Calculated properties

ωB97M-V/C-PCM//B3LYP-D4 predicts that the aqueous cleavage of the Si-O bond of Si(OH)2-O in the ring Si(OH)2O(Si(OH)2O)2 (a cluster model of strained SiO2) by H3PO4 (with 3 extra explicit water molecules and 1 M etchant, via an associative route other than the lowest route identified) (remark: this method missed its lab check) has an effective activation Gibbs energy at 25 °C (maximum rise above the lowest preceding minimum, reactants included) of 77.1 kJ/mol.
CCSD(T)//PBE0-D3(BJ) predicts that the gas-phase reaction Ta(NtBu)H(NMe2)2 → Ta(NtBu)(NMe2) + HNMe2 (remark: not checked against measurements; the saddle lies below the separated products) has a ΔH‡_298K for a single step of 232.2 kJ/mol.
vdW-DF2 predicts that PhSH adsorbed on bare TiN(100) (coverage 0.86 per nm², intact) (remark: the same calculation in r2SCAN+rVV10 missed its lab check) has an adsorption energy (negative if bound) of -0.83 eV.
GGA-PBEsol predicts that nitrogen interstitial at the 60-degree dislocation with a 1/2⟨110⟩ Burgers vector in Cu (copper) (Fm-3m, no. 225) (b = 1/2⟨110⟩, line direction ⟨110⟩, slip plane (111), defect spacing of 7.6 Å along the line) (remark: the same calculation in r2SCAN missed its lab check) has a binding energy to the dislocation (positive = attractive) of 0.47 eV.
HSE06 ΔSCF on r2SCAN+rVV10 geometries gives a C atom (in C6H17HfN2; bonded to 2 H, N and C; one of 2 alike) of the adsorbed product of the step O-Hf(NEtMe)3* → O-HfH(NEtMe)2* + MeN=CHMe (earlier: Hf(NEtMe)4 binds at O-H and loses NEtMe as HNEtMe) on hydroxylated monoclinic HfO2(-111), with 2.3 terminal OH and 2.3 bridging OH per nm² (coverage 0.76 per nm²) (remark: not checked against measurements; the product may have lower forms) a C 1s core-level shift with respect to C bound to 2 H, N and C in gaseous TEMAH of -0.17 eV.
r2SCAN ΔSCF predicts that an O atom (of a hydroxyl; neighbours In at 2.08 Å (which has 6 O), In at 2.20 Å (5 O); H at 0.971 Å; 0.97 Å from the defect) at interstitial H (charge +1; as a hydroxyl; nearest metals Ga at 2.4 Å, Zn at 2.5 Å, In at 2.5 Å, Zn at 2.7 Å and In at 2.7 Å) in In-Ga-Zn oxide (amorphous, 4:2:3 metal atomic ratio) (remark: a learned potential made the glass; without the cell's charged background, about 0.2 eV higher per unit of positive charge) has a ΔBE(O 1s) relative to the O mean in the defect-free film of 1.48 eV.
HISS gives an O vacancy with added NH near the a-HfO2/a-InGaZn4O7 interface (distance from interface 1 into the amorphous HfO2: 0.2 Å) (remark: one site in one model; the defect moves or rebonds away from this site; a lower structure may be missing; includes a wider rearrangement of the stack; not checked against measurements) a binding energy (positive if bound) relative to a free NH radical, charge +2 before and after of 0.70 eV.
ωB97M-V//ωB97X-D3(BJ) predicts that gaseous SiMe(NHMe) (name: methyl(methylamido)silicon) (remark: not checked against measurements) has an IP_vert of 8.22 eV and an adiabatic ionization energy (AIE) of 7.78 eV.
PBE0-D3(BJ)//ωB97X-D3(BJ) predicts that gaseous SeOF3 (name: trifluorooxoselenium) (remark: this method's mean absolute error is over its lab check's limit) has an AEA of 4.95 eV.
rev-vdW-DF2//r2SCAN+rVV10 predicts that CO adsorbed on a free monolayer of MoS2 (coverage 0.72 per nm², intact) (remark: not checked against measurements) has an adsorption energy (negative if bound) of -0.10 eV.
rev-vdW-DF2 gives CH4* → CH3* + H* on the Al-terminated RuAl(100) surface a d(C–H) at the transition state for the bond being cleaved of 1.52 Å, an abs(ν_imag) at the TS, rigid slab of 1371 1/cm, a total net Bader charge of the adsorbed species in the TS geometry of -0.60 e and an E_ZPE(TS) − E_ZPE(IS) of -0.15 eV.
LAK on r2SCAN geometries predicts that an O atom (bonded to 2 In and 2 Zn at 1.92 to 2.18 Å) in In-Ga-Zn oxide (amorphous, 3:1:1 metal atomic ratio) (quenched structure 4, no defects) (remark: such values missed their lab check; a learned potential made the glass) has a ¹⁷O C_Q of 2.38 MHz.
r2SCAN meta-GGA gives a Ga atom (bonded to 4 O; 3.60 Å from the defect) at an O vacancy holding one H (charge +1; as H on metal; the missing O was bonded to 1 In, 1 Ga and 2 Zn; nearest metals Zn at 1.9 Å, Zn at 1.9 Å, In at 2.3 Å, Ga at 2.9 Å and Ga at 3.6 Å) in In-Ga-Zn oxide (amorphous, 1:1:2 metal atomic ratio) (remark: not checked against measurements; a learned potential made the glass; without the cell's charged background, about 0.2 eV higher per unit of positive charge; with the core hole its sign may differ) a Ga 1s XPS binding energy shift (initial-state approximation) referenced to the mean of all Ga sites in the defect-free film of -0.17 eV and an initial-state Ga 1s core-level binding energy shift relative to the same atom in the defect-free structure of -0.07 eV.
r2SCAN meta-GGA predicts that polar orthorhombic (Pca21) ZrO2 with Ce on 6.25% of the cation sites ((111) film at -1% biaxial strain, one quasi-random Zr30Ce2O64 cell, single domain, axis 1 the long one and 3 along the polarization as counted from fluorite) (remark: not checked against measurements) has a d33,f along the film normal of -3.84 pm/V.
DD-r2SCAN predicts that Ga on Hf's site in HfZrO4 (Pc) (net spin 2 μB at charge +1 and 1 μB at charge 0, in a metastable form at charge 0) (remark: the same atoms are lower as another defect; such values missed their lab check) has an effective harmonic phonon energy of the q = +1 potential energy curve in the +1/0 configuration coordinate diagram of 27 meV, a Franck–Condon shift dFC in charge state 0, from the geometry of charge state +1 of 1.28 eV, a mean number of phonons emitted (Huang–Rhys factor) on relaxing in charge state 0 from the charge +1 geometry of 38, an effective harmonic phonon energy of the q = 0 potential energy curve in the +1/0 configuration coordinate diagram of 29 meV and a PL band width W(0 K) for electron capture by the +1 state of 0.49 eV.
r2SCAN meta-GGA predicts that an O atom (bonded to 1 In and 3 Zn; 3.02 Å from the defect) at interstitial H (charge -1; as a hydroxyl; nearest metals Zn at 2.5 Å, Zn at 2.5 Å, Zn at 2.6 Å, In at 2.6 Å and In at 2.6 Å) in amorphous In-Zn oxide (In:Zn = 1:1) (remark: not checked against measurements; a learned potential made the glass; metals trap two of the electrons, and in HSE06 such forms are almost never as stable as charge +1; without the cell's charged background, about 0.2 eV higher per unit of positive charge; with the core hole its sign may differ) has an O 1s XPS binding energy shift (initial-state approximation) referenced to the mean of all O sites in the defect-free film of -0.15 eV and an initial-state O 1s core-level binding energy shift relative to the same atom in the defect-free structure of 0.01 eV.
RPBE gives the Al surface vacancy on CsCl-structured RhAl(210) with Al termination (bulk-truncated surface, most stable termination) (remark: the same calculation in r2SCAN missed its lab check on pure metals' adatoms) a migration barrier along [001] of 1.15 eV, an activation energy for diffusion along [001] (formation + migration), stoichiometric crystal at 300 °C of 1.45 eV, a migration barrier perpendicular to [001] of 2.05 eV and a ΔEf + ΔEm for diffusive transport perpendicular to [001], stoichiometric crystal at 300 °C of 2.36 eV.
r2SCAN meta-GGA gives N on Ge's site next to interstitial H in diamond-cubic Ge (Fd-3m) (at the measured lattice, charge 0, C3v symmetry, local vibrational mode: the highest of 4, mainly a stretch of N-H) (remark: rough, as the stretch pulls hard on its neighbours) a H→D isotope shift of the defect's harmonic vibrational frequency of -714.6 1/cm, a harmonic frequency ratio r = ω(H)/ω(D) for deuterium substitution of the defect's hydrogen of 1.366 and a ν_harm(¹⁵N) − ν_harm(¹⁴N) for isotopic substitution of the defect N of -6.1 1/cm.
HSE06 hybrid DFT gives interstitial O in amorphous Ga-Zn-O with an Ga/Zn atomic ratio of 1/1 (site hosting a peroxide anion at net defect charge 0, cation–O distances 1.91 Å (Ga) and 2.00 Å (Zn) for one atom, 1.89 Å (Ga) and 2.32 Å (Zn) for the other) (remark: a learned potential made the glass; not checked against measurements, and a related check on crystals missed; a single hole may be bound too weakly; one site in one model; a lower form of another sort isn't counted) an effective U parameter (correlation energy) of -1.16 eV.
HSE06 + Boltzmann transport with a constant mean free path predicts that PdAl2 (Fm-3m, no. 225) (r2SCAN-optimized geometry) (remark: the same calculation in r2SCAN missed its lab check) has a low-field Hall coefficient R0 at T = 295 K of 0.528 ×10⁻¹⁰ m³/C.
RPBE//r2SCAN+rVV10 predicts that the reaction HCl(g) → Cl(surface) + 1/2 H2(g) on Ni(111) + 9.6 Cl/nm² (adsorbed on the bare surface) (cell area 0.62 nm²) (remark: r2SCAN+rVV10 missed its lab check; its electronic state is in doubt) has an average reaction energy from zero to this coverage of -0.15 eV.
r2SCAN molecular dynamics predicts that a recoil event initiated on the oxygen sublattice of Al2O3 (aluminium oxide) (corundum structure, PKA coordinated by 4 Al, 190-atom supercell, T = 0 K, recoil toward a neighbor about 3° off that bond axis, 3° from the direction to a bonded neighbor, 120° from the c axis, impact parameter 0.1 Å with the Al atom 1.9 Å ahead) has a maximum displacement of the primary knock-on atom after a recoil of 11.9 eV of 0.67 Å, a maximum displacement of the primary knock-on atom after a recoil of 20.6 eV of 0.81 Å, a maximum displacement of the primary knock-on atom after a recoil of 24.8 eV of 0.87 Å, a maximum displacement of the primary knock-on atom after a recoil of 29.7 eV of 0.95 Å, a maximum displacement of the primary knock-on atom after a recoil of 35.7 eV of 1.03 Å and a maximum displacement of the primary knock-on atom after a recoil of 39.1 eV of 1.07 Å.
r2SCAN+rVV10 gives the reaction N-H* + N-AlMe(OiPr)* → (N)2Al(OiPr)* + CH4 (later ligand exchange; following N-H* + AlMe2(OiPr) → N-AlMe(OiPr)* + CH4; the grafted Al is bonded to one N and one NH2 of the surface) on AlN(10-10) surface with every top-layer Al capped by one NH2 and every top-layer N capped by one H (surface supercell of 0.93 nm²) a TS distance between the H and C atoms that become bonded of 1.37 Å, a TS distance between the Al and N atoms that become bonded of 2.00 Å, a R(N-H) in the transition-state geometry, bond broken of 1.39 Å, a R(Al-C) in the transition-state geometry, bond broken of 2.32 Å and a lower bound on ν_imag at the transition state of 1297 1/cm.
DD-PBE0 on HSE06 geometries gives interstitial H in wurtzite GaN (P63mc) (charge 0, spin 1/2, about C3v symmetry, nucleus: Ga with 4 N at 1.94 to 1.96 Å, 3.8 Å from the atom with the most spin, mean of 3 alike) (remark: this charge is never the stable one; rough, as it's sensitive to the k-mesh; the isotropic part lacks core polarization) an isotropic hyperfine parameter a(⁶⁹Ga) of 10.6 MHz and a b(⁶⁹Ga) (axial hf term, A∥ = a + 2b) of 1.07 MHz.